At the DFT-PBEsol level, substitutional S solute at the (221)[1-10] Σ9 symmetric tilt grain boundary of fcc Cu (one sulfur atom for every 0.39 nm² of grain boundary, elongated normal to it at 0 K with transverse dimensions constrained, 80-site bicrystal of least width 5.1 Å, boundaries separated by 12 Å, strain based on the clean bicrystal's length, positive values tensile) shows a normal traction at 12% strain of 11.1 GPa, a normal traction at 15% strain of 10.3 GPa and a normal traction at 18% strain of 11.4 GPa.